Computed values

Q: What does hybrid DFT (HSE06) give for CaMg2Au3 (P4/mmm)?
A: The calculated band gap is 0.00 eV.

Q: What does DFT (PBEsol) give for BZr2 (R3m, no. 160)?
A: The calculated band gap is 0.00 eV.